compound & space group & case & theory & result & measured \\
\hline
InB3N4 & P-43m & - & PBEsol & B$_{0}$ 278 GPa & - \\
Cd2AsBr & P3m1 & - & AM05 & C$_{44}$ 4.14 GPa & - \\
Ba3BPO3 & P63/mmc & +2% biaxial strain in the (0001) plane & PBEsol & lowest zone-center optical phonon frequency (negative if imaginary) 43.52 1/cm; average high-frequency dielectric constant 5.252; polarization-averaged long-wavelength refractive index 2.292 & - \\
hexagonal perovskite RbNiCl$_{3}$ & - & uniaxially strained by +1% along [0001] & PBEsol & net magnetization 0.40 μ_B/atom & - \\
VRuSi & #189 & - & PET-OMat-S (machine-learned potential) & lowest zone-center optical phonon frequency (negative if imaginary) 47.46 1/cm & - \\
MgHg$_{2}$SeTe$_{2}$ & #156 & - & revPBE+D3 & B$_{0}$ 45 GPa & - \\
Ti6AlSiC4 & P-6m2 & - & PBE & electronic DOS in a window of about ±0.4 eV centered on the Fermi energy 0.315 states/eV per atom & - \\
BaTiO$_{3}$ & #38 & under biaxial strain of -2.4% in the (001) plane, other dimensions fixed & PBEsol & low-frequency dielectric constant 59.8 & unstrained BaTiO3 (orthorhombic perovskite, Amm2): static permittivity = 800 (213 to 268 K, approximate, below 100 MHz) \\
β-InSe & - & P = 2 GPa & MACE-MPA-0+D3(BJ) (machine-learned potential) & lowest zone-center optical phonon frequency (negative if imaginary) 21.10 1/cm & - \\
ordered SnS$_{0.5}$Se$_{1.5}$ & #156 & - & LDA & computed direct band gap 0.774 eV & - \\
Sr2HfNbO6 & P4/mmm & +0.75% uniaxial strain along [110] & PET-OMAD-S (machine-learned potential) & strain energy 0.711 meV per atom; applied uniaxial stress (σ > 0 for tension) 2.291 GPa & - \\
Nb2MoVO8 & Pm & -2% uniaxial strain along [100] & PBEsol & net magnetization 0.14 μ_B/atom & - \\